formula  space group  system  theory  remark  result
A15 Nb3Sn  -  Sb on the Sn site (SbSn), 25% Sb  DFT (PBEsol)  doubtful  density of states within about 0.4 eV of the Fermi level 0.951 states/eV per atom
YScN2  P3m1  Pb substituting for Y (site 1 of 3), 1 in 9  DFT-LDA  -  substitution energy 6.14 eV
Na2ZnHfO4  C2/m  La on the Hf site (LaHf), 16.7% La  r2SCAN+rVV10  doubtful  net spin moment of the cell 0.333 μB; largest spin moment on one atom 0.038 μB
zinc-blende CdS (110) surface  F-43m  16.8 Å film  PW91  doubtful: it includes the strain energy of another functional's geometry  surface energy 0.44 J/m²